{"compound": "m-hafnia", "system": "Ru interstitial defect, spin magnetic moments of 1 and 0 μB in charge states -1 and -2, respectively", "method": "DD-r2SCAN", "remark": "one charge is never the lowest (negative U)", "(1−/2−) defect level above the top of the valence band [eV]": 5.34, "(1−/2−) defect level below the bottom of the conduction band [eV]": 1.24}